When the band of the Si-O stretch of OH bonded to Si (mixed with the antisymmetric Si-O stretch of O bonded to two Si; the lower in wavenumber of 2 such; 2 modes per cell) at the reacting site after the step O-H* + O-SiMe2(NMe2)* → (O)2SiMe2* + HNMe2 (earlier: SiMe2(NMe2)2 binds at O-H and loses NMe2 as HNMe2) on amorphous SiO₂ surface carrying 4.1 × 10¹⁴ OH/cm² (1.5 nm² per periodic cell) is calculated with r²SCAN+rVV10 (remark: such values missed their lab check in r2SCAN+rVV10; one small patch, and a learned potential made the glass; the product may have lower forms), the harmonic wavenumber of the band's lowest mode is 964 cm-1 and the harmonic wavenumber of the band's highest mode is 984 cm-1.